compound; symmetry; functional; remark; enthalpy of formation [eV/atom]
Au3Ag2In2Sn3; Pm; DFT (r2SCAN); -; -0.01
SrAgNiP2; I-4m2, tetragonal; DFT (PBE); doubtful: it includes the strain energy of another functional's geometry; -0.50
ZnHgTe2; P-4m2, tetragonal; MACE-MPA-0 (machine-learned potential); -; -0.33
Co2Ni2GeSi3; Pm; DFT (PBE); doubtful: it includes the strain energy of another functional's geometry; -0.44
LaNiIn2; Cmmm, orthorhombic; r2SCAN+rVV10; doubtful: it includes the strain energy of another functional's geometry; -0.53
HfSi5N8; I-4, tetragonal; MACE-MPA-0 (machine-learned potential); -; -1.03
Pt2GeSi; Pmm2; WC; doubtful: it includes the strain energy of another functional's geometry; -0.35
TaNbC2; Imm2; DFT (PBE); -; -0.22
SnMgO2; P21/m, monoclinic; PBE+rVV10L; doubtful: it includes the strain energy of another functional's geometry; -1.87
Sc2In3GaN6; Cm; DFT (PBEsol); -; -0.59
HgZnSeTe; P2, monoclinic; DFT (PBEsol); -; -0.24
MoSi3C4; P3m1, trigonal; DFT (PBE); -; -0.04
BaLaTi2O6; Fm-3m; DFT (r2SCAN); -; -3.47
Lu2GaAlO6; Cm, monoclinic; SevenNet-0+D3(BJ) (machine-learned potential); -; -3.02
InBN2; P3m1, trigonal; PET-MAD-S 1.6 (machine-learned potential); -; 0.04
Ta6TiSiC4; P-6m2; DFT (PBE); -; -0.52
CoCu2; P-3m1, trigonal; revPBE; doubtful: it includes the strain energy of another functional's geometry; 0.14
Mn2SbPb; P-6m2; DFT (PBEsol); doubtful: it includes the strain energy of another functional's geometry; 0.25
In3P2Sb; I-4m2, tetragonal; DFT (LDA); -; -0.13
Sn2GeSi; Pmm2, orthorhombic; MACE-MPA-0 (machine-learned potential); -; 0.12
Zn4SSe2Te; Aem2; PET-OMat-S (machine-learned potential); -; -0.65
Ga4AlN5; I-4, tetragonal; DFT (PBEsol); -; -0.80
Ti2P4Te; P-6m2, hexagonal; DFT (r2SCAN); doubtful: it includes the strain energy of another functional's geometry; -0.01
HfPtSSe3; P3m1, trigonal; rev-vdW-DF2; -; -0.97